Calculated properties

monoclinic LiMnBr4 (P2_1/c, #14) | HSE06 | calculated least direct gap: 1.43 eV | density: 4.02 g/cm³
BaCaSn (Pnma), gap: own, wavelength: 589, thickness: 500 | r²SCAN+rVV10 with independent particles and r²SCAN+rVV10's gap, at long wavelengths | long-wave refractive index by independent particles: 3.91 | long-wave birefringence by independent particles: 0.194
monoclinic BaSn(PO4)2 (C2/m, #12) | r2SCAN | formation energy: -2.59 eV/atom
orthorhombic La3GeN (Pnma, #62) | r2SCAN | largest atomic moment: 0.14 μB | magnetisation: 0.15 T | size of the spin polarisation at Fermi level: 12 %